Computed values

r2SCAN+rVV10 predicts that MoCl5 adsorbed on a full inhibitor layer of CF3C2H4SH (bound by CF3C2H4SH → C3H4SF3* + ½ H2; 6.1 per nm²) on W (110), bare (1.48 nm² cell) has a closest Mo···F contact, Mo of the molecule to F of an inhibitor of 3.55 Å, a vertical position of the precursor's Mo atom relative to the topmost non-hydrogen atom of the unperturbed layer, positive above of 3.3 Å and a sum of the Bader net atomic charges over the adsorbed molecule of -0.13 e.